DFT results

Compound, Space group, Case, Method, Remark, Result, measured
NaS2Tb(11-20), R-3m, t_film = 4.0 Å, PBEsol+SOC, -, "largest spin moment on one atom 5.727 μB; largest orbital moment on one atom, in size 1.264 μB", -
BiClMnS2, Pnma, -, hybrid DFT (HSE06), not the ground state, largest spin moment on one atom 4.598 μB, -
alpha-FeO4S, Cmcm, -, N12, -, largest spin moment on one atom 3.559 μB, "ordered moment = 4.1 μB (orthorhombic, for Fe, 4.2 K)"
3R-AgAlO2, -, "tantalum on the silver site, 1 in every 7 substituted", HISS, "doubtful: differences from other cells or methods may come from unequal k-meshes, smearings or other settings", largest spin moment on one atom 0.732 μB, -
Co3Ni2Pt(11-20), P3m1, t_film = 3.8 Å, hybrid DFT (HSE06), -, largest spin moment on one atom 2.382 μB, -
F8NiY2, C2/m, -, TM, -, largest spin moment on one atom 1.748 μB, -
CuPd3, Pm-3m, "cobalt on the copper site, 1 in every 8 substituted", DFT (PBEsol), -, largest spin moment on one atom 2.080 μB, -
Cs2RbMnO4, Imm2, "(100) surface, 12.5 Å film", hybrid DFT (HSE06), -, largest spin moment on one atom 1.645 μB, -
Mn3O6Re(010), P21/c, t_film = 10.5 Å, DFT (r2SCAN), not the ground state; doubtful: the result may have an error that comes from the set-up or the analysis, largest spin moment on one atom 4.173 μB, -
Br5IMg2Mn, Cm, -, SCAN+rVV10, -, largest spin moment on one atom 4.499 μB; energy of mixing from Mg2MnI6 and Mg2MnBr6 in the P-31m structure 7.703 meV/atom, -
weberite F7GaNa2Ni, -, -, N12, not the ground state, largest spin moment on one atom 1.656 μB, -
CoO(10-10), P63mc, t_film = 9.3 Å, HISS, not the ground state, largest spin moment on one atom 2.826 μB, -
CrInO2, R-3m, -, MVS, -, largest spin moment on one atom 2.941 μB, -
FePtSb2Zr2, I-42d, "neutral iron on the platinum site, 24 atoms/cell", PBEsol+SOC, -, "largest spin moment on one atom 1.146 μB; largest orbital moment on one atom, in size 0.049 μB", -
MgMn4Se6Zn, Amm2, -, hybrid DFT (HSE06), -, largest spin moment on one atom 4.541 μB, -
AlPS4, C2/m, "neutral phosphorus self-interstitial, 48 atoms/cell", r2SCAN+D3(BJ), doubtful: the result may have an error that comes from the set-up or the analysis, largest spin moment on one atom 0.246 μB, -
F6InRh, R-3, "manganese on the rhodium site, 1 in every 4 substituted", DFT (PBEsol), -, largest spin moment on one atom 3.275 μB, -
Cs3MoO3F3, R3, "Cl substituting for O, 1 in 9", DFT (PBEsol), "doubtful: differences from other cells or methods may come from unequal k-meshes, smearings or other settings", largest spin moment on one atom 0.474 μB, -
Rb2NiCl5, I4mm, -, hybrid DFT (HSE06), -, largest spin moment on one atom 0.965 μB, -
CrCs2F6Na(110), Fm-3m, t_film = 9.2 Å, DFT (r2SCAN), -, largest spin moment on one atom 2.556 μB, -
Cs2IrPdO6, P-3m1, -, mTASK, not the ground state, largest spin moment on one atom 1.562 μB, -
BaCrCuTe3, P21/m, -, r2SCAN+rVV10, -, largest spin moment on one atom 3.346 μB, -
CrO6OsTl(11-20), P312, t_film = 5.1 Å, hybrid DFT (HSE06), -, largest spin moment on one atom 0.942 μB, -
Ga2MnO8W(100), Cmmm, t_film = 9.5 Å, hybrid DFT (HSE06), -, largest spin moment on one atom 3.543 μB, -
FeIn2Se4(101), I-42m, t_film = 10.3 Å, r2SCAN+rVV10, -, largest spin moment on one atom 3.383 μB, -
Mg3MnO4, Cmmm, -, rVV10+U, -, largest spin moment on one atom 4.619 μB, -
K2MoRbSe4, I-42m, -, DFT (PBEsol), -, largest spin moment on one atom 0.620 μB, -
Cu2Si2U(100), I4/mmm, t_film = 7.8 Å, DFT (LDA), doubtful: the result may have an error that comes from the set-up or the analysis, largest spin moment on one atom 2.290 μB, -
CrF6Rb(11-20), R-3, t_film = 7.5 Å, BLYP, -, largest spin moment on one atom 0.914 μB, -
HoO4V(001), I41/a, t_film = 11.1 Å, DFT (PBEsol), -, largest spin moment on one atom 3.877 μB, -
Ba3CrO5, I4/mcm, -, DFT (PBEsol), -, largest spin moment on one atom 1.475 μB, -
BeLa3LuS7, P63, "phosphorus on the sulfur site (site 1 of 3), 1 in every 14 substituted", DFT (PBEsol), -, largest spin moment on one atom 0.254 μB, -